C3Ge2Si2Sn3 (Cm, #8) / r2SCAN / volume 17.1 Å³ per atom
AlIn4P3Sb2 (Imm2, #44), at 4 GPa / HSE06 / theoretical band gap 0.98 eV
La2O6SnSr (R-3, #148) / LDA / lowest optical phonon at the zone centre (negative if imaginary) 117.2 cm⁻¹
CsLiGeF6 (P312) / r2SCAN / lattice constant a 5.155 Å / lattice constant c 6.528 Å / density 3.608 g/cm³ / mean distance to the nearest neighbour 1.961 Å
AsIn6P3Sb2 (P3m1, #156), [1-100] axis strained uniaxially by -0.5% / WC / theoretical band gap 0.00 eV
Ag2InGaTeSe3 (P1) / HISS / volume 27.7 Å³ per atom
GeIn2K2O12Si3 (P1, #1) / PBEsol / shear modulus (Hill average) 52.86 GPa / Young's modulus (Hill average) 135.3 GPa / highest zone-centre vibration of the computed cell 993.1 cm⁻¹ / energy of mixing from KInGe2O6 and KInSi2O6 in the C2/c structure 2.651 meV/atom / Poisson's ratio (Hill average) 0.280 / longitudinal speed of sound in a polycrystal 6.324 km/s
AgMnO2 (C2/m, #12) / HSE06 (remark: not the ground state; without LO-TO splitting) / highest zone-center phonon 670 cm⁻¹
Ag2Cl6PbSn (R3, #146) / N12-SX / electron effective mass 0.84 electron masses
AgAlS2 (silver aluminium sulfide) (P3m1, #156) / MACE-MPA-0+D3(BJ) (machine-learned potential) / lowest optical phonon at the zone centre (negative if imaginary) 41.88 cm⁻¹
Al2As2InP (I-4m2, #119), uniaxial [110] strain of -3%, laterally clamped / PBEsol / energy relative to the unstrained cell 7.146 meV/atom / uniaxial stress, positive in tension -3.226 GPa
AlAu2InS2Se2 (P1, #1) / PBEsol / lowest optical phonon at the zone centre (negative if imaginary) 35.21 cm⁻¹
Zr6GaSi (Pm-3), on the lattice of Nb6GaSi / LDA / theoretical band gap 0.00 eV
F6NiSc (R-3, #148), at 1.5 GPa / PET-OMat-S (machine-learned potential) / volume 12.9 Å³ per atom
BiCaCdNa (F-43m, #216) / HSE06 / volume 28.8 Å³ per atom
Au2MgSe3SnTe (Cm, #8) / WC / theoretical band gap 0.00 eV
Al2GaN4Sc (P2/m, #10) / SCAN0 / theoretical smallest direct gap 4.153 eV
MgZrZn2 (Fm-3m) / r2SCAN / volume 17.5 Å³ per atom
CuNi2Sn (I4/mmm, #139), ε_biax = +1% in the (001) plane / HSE06 (remark: doubtful: it relaxed to a cell whose proportions differ from the given one's by over 8%) / theoretical band gap 0.00 eV
Mn2B (I4/mcm), +2% biaxial strain in the (100) plane, other dimensions held / MACE-MPA-0 (machine-learned potential) / energy relative to the unstrained cell 11.54 meV/atom / mean in-plane stress, positive in tension 9.984 GPa
AlGaO8Ta2 (Cm, #8) / PET-MAD-S 1.6 (machine-learned potential) / lowest optical phonon at the zone centre (negative if imaginary) 90.47 cm⁻¹
Ag2BaPb2 (I4/mmm, #139) / r2SCAN-L / density of states within about 0.2 eV of the Fermi level 0.396 states/eV per atom
AlIn3N4 (Pm-3m, #221) / LDA (remark: without LO-TO splitting) / highest zone-center phonon 555 cm⁻¹
GaMg6Zn (Pm-3, #200) / MS-PBEl / volume 20.8 Å³ per atom